Computed values

Pd3Ag8(001) surface in C2/m (9.8-Å-thick slab) was studied in r²SCAN, where its density of states within about 0.2 eV of the Fermi energy equals 0.281 states/eV per atom.
The neutral U_Ni defect in UNi4Al in F-43m (supercell of 24 atoms) was studied in r²SCAN, where its average displacement of first-nearest-neighbor atoms away from the defect site equals 0.165 angstrom and its maximum host-atom displacement equals 0.349 angstrom.
Within r²SCAN, Au2Al(001) surface in Pnma (13.3-Å-thick slab) is found to have a theoretical bandgap energy of 0.00 eV. When bulk Au2Al (phase not stated) is measured, the band gap is 0 eV (metallic, no gap).
Within HSE06, TaNbMoP3(010) surface in Amm2 (4.9-Å-thick slab) is found to have a theoretical bandgap energy of 0.00 eV.